With r2SCAN+D3(BJ), we obtain for VSeBr (P21/m) (P = 2 GPa) a volume of 21.7 Å³ per atom.